Simulation summary

formula; space group; case; theory; remark; result
gaseous Zr(NEtMe)⁻; -; triplet, anion of: (ethylmethylamido)zirconium; ωB97M-V//ωB97X-D3(BJ); the singlet is spin-contaminated, so the true gap is probably about twice this; relative electronic energy of the singlet (triplet = 0) 0.27 eV
cubic Al3Lu; Pm-3m; randomly distributed Al vacancies, 5.8 defects per 100 lattice sites, i.e. 8% of the Al sublattice; DFT-PBEsol; -; "ρ_calc 5.77 g cm⁻³; relative volume difference from the pristine crystal with the same number of sites (uncertain by 0.5 percentage points or more) -0.5 %"
GaN; -; H_i–N_i center, charge +1, spin 1/2, about C1 symmetry, nucleus: N with 1 H at 1.03 Å, 1 N at 1.34 Å and 2 Ga at 1.97 to 1.99 Å, part of the defect, 1.34 Å from the atom with the most spin; r2SCAN on HSE06 geometries; -; "quadrupolar coupling constant CQ for nitrogen-14 2.96 MHz; ∫(ρ↑ − ρ↓) dV over the atom's Voronoi cell 0.165 electrons"
a-In–Ga–Zn–O with cation ratio In:Ga:Zn = 1:1:4; -; "O atom (bonded to 1 Ga and 2 Zn; 3.87 Å from the defect) at an O vacancy (charge +2; the missing O was bonded to 4 Zn; nearest metals Zn at 2.0 Å, Zn at 2.1 Å, Zn at 2.2 Å, Zn at 2.8 Å and Zn at 3.3 Å)"; DFT-r2SCAN; "such values missed their lab check; a learned potential made the glass"; "C_Q (e²qQ/h) of ¹⁷O 3.98 MHz; ηQ 0.21"
a single Pt adatom on bare tetragonal W2N(001), of the β-Mo2N type; -; -; transition-state theory on RPBE with rev-vdW-DF2's prefactor; "the same calculation in r2SCAN+rVV10 missed its lab check on barriers; the surface is metastable, as it has a lower form"; "single-path hopping rate in the second most favourable direction at 25 °C 1.3e-15 s⁻¹; single-path hopping rate in the second most favourable direction at 100 °C 4.1e-10 s⁻¹; single-path hopping rate in the second most favourable direction at 250 °C 0.00074 s⁻¹; single-path hopping rate in the second most favourable direction at 400 °C 2.2 s⁻¹"
orthorhombic TiSi2; Fddd; free-standing [100] nanowire (d = 0.95 nm), crystal axes chosen so that a < b < c, 24-atom Ti8Si16 wire unit cell, at 300 K, axial current, from atomic-sphere projections; DFT-r2SCAN; "partly reconstructed from the ideal cut; magnetic here, unlike the bulk, perhaps spuriously; functionals differ widely on its moments; its moments gain little, and may vanish with more k-points"; ballistic conductance fraction at undercoordinated sites 91.0 %
monoclinic HfO2(-111) hydroxylated to 2.3 bridged and 2.3 terminal OH groups/nm²; -; "N atom (in C6H18N3Zr; bonded to 2 C and Zr, and to Hf of the surface; one of 2 alike) of the adsorbed product of the step O-H* + Zr(NMe2)4 → O-Zr(NMe2)3* + HNMe2, coverage 0.76 × 10¹⁴ cm⁻²"; HSE06 ΔSCF on r2SCAN+rVV10 geometries; "its lab check passed, but had no case like this; the product may have lower forms"; N 1s binding energy (referenced to the vacuum level of the adsorbate-free surface, calibrated to one measured line) 403.13 eV
gas-phase ion-pair formation e⁻ + Si(OMe)3(OtBu) → Si(OMe)2(OtBu)⁺ + OCH3⁻ + e⁻; -; -; B2GP-PLYP-D3(BJ)//ωB97X-D3(BJ); not checked against measurements; thermodynamic threshold energy at 0 K 9.54 eV
an isolated pair of neutral V and Fe atoms; -; lowest electronic state found, relative to the separate atoms; scalar-relativistic MP2; "not checked against measurements; far from CCSD(T), as second order isn't enough"; "energy relative to the separated atoms at R = 1 Å 42.61 eV; energy relative to the separated atoms at R = 1.1 Å 17.94 eV; energy relative to the separated atoms at R = 1.2 Å 3.119 eV"
hcp Ru(0001) / Os2Al3-type Os2Al3(110) junction; -; stack given from the bottom upwards, 15:3 matched surface cells, coherency strain up to 1.3%, azimuthal misorientation 26° between successive crystals' close-packed rows; PBEsol + SOC + Landauer transport; "the same calculation in r2SCAN missed its lab check on sharp joins of pure metals; an idealized interface"; "ASR (area-specific resistance) 2.11 fΩ m²; electron reflection coefficient R (mean), bottom Ru side incidence 82.0 %; R̄ for electrons incident from the upper Os2Al3 44.5 %; areal Landauer conductance 0.3001 ×10¹⁵ S/m²"
perovskite SrTiO3 with 2 Al for Ti and 1 O vacancy in 8 formula units; -; lowest arrangement found, stress-free, space group Amm2, pseudocubic axes a ≤ b ≤ c; DFT-PBEsol; "not checked against measurements; omits the quantum motion that keeps real SrTiO3 non-polar; includes local shifts around the defects"; "avg. Ti polar shift ∥ a 0.007 angstrom; mean polar displacement Δ_Ti along b 0.007 angstrom; c component of the average Ti polar displacement 0.000 angstrom"
interstitial O in amorphous In-Ga-Zn-O with an In:Ga:Zn atomic ratio of 5:1:6; -; at a site where it rests at charge 0 as a peroxide ion, with O bonded to Ga at 1.88 Å, In at 2.37 Å, and O bonded to Zn at 2.01 Å, Zn at 2.12 Å, In at 2.36 Å, Fermi level at the conduction band minimum, against ½O2; HISS; "a learned potential made the glass; not checked against measurements, and a related check on crystals missed; one site in one model; includes a lasting rearrangement of the glass"; E_f (q = -2) -1.31 eV